{"compound": "amorphous InGaZnO4", "system": "In atom (neighbours O at 2.14, 2.16, 2.19, 2.20 and 2.20 Å; H at 1.92 Å; nearest metal In at 3.12 Å; 1.92 Å from the defect) at an O vacancy holding one H (charge -1; as H on metal; the missing O was bonded to 3 In and 1 Ga; nearest metals In at 2.1 Å, In at 2.3 Å, Ga at 2.4 Å, In at 2.6 Å and Ga at 3.7 Å)", "method": "r2SCAN", "remark": "such values missed their lab check, which had only other elements; a learned potential made the glass; metals trap two of the electrons, and in HSE06 such forms are almost never as stable as charge +1", "¹¹⁵In NQCC (C_Q) [MHz]": 93, "η (EFG)": 0.67}
{"compound": "a-In–Ga–Zn–O with cation ratio In:Ga:Zn = 4:1:1", "system": "In atom (bonded to 5 O; to 6 O without the defect; 2.83 Å from the defect) at an O vacancy (charge 0; the missing O was bonded to 3 In and 1 Ga; nearest metals Ga at 1.5 Å, In at 1.8 Å, In at 2.3 Å, In at 2.8 Å and In at 3.8 Å)", "method": "HSE06 on r²SCAN geometries", "remark": "such values missed their lab check, which had only other elements; a learned potential made the glass", "¹¹⁵In NQCC (C_Q) [MHz]": 161}
{"compound": "a-In–Ga–Zn–O with cation ratio In:Ga:Zn = 5:1:6", "system": "In atom (bonded to 5 O; 2.59 Å from the defect) at an O vacancy holding two H (charge +2; as one H on metal and a hydroxyl; the missing O was bonded to 3 In; nearest metals In at 2.0 Å, In at 2.3 Å, In at 2.6 Å, In at 2.9 Å and In at 3.3 Å)", "method": "LAK on r²SCAN geometries", "remark": "such values missed their lab check, which had only other elements; a learned potential made the glass; the sign means little, as η is near 1", "¹¹⁵In NQCC (C_Q) [MHz]": 152}
{"compound": "a-In–Ga–Zn–O with cation ratio In:Ga:Zn = 5:1:3", "system": "In atom (bonded to 5 O at 2.10 to 2.14 Å), quenched sample no. 3, free of defects", "method": "LAK on r²SCAN geometries", "remark": "such values missed their lab check, which had only other elements; a learned potential made the glass", "¹¹⁵In NQCC (C_Q) [MHz]": 169}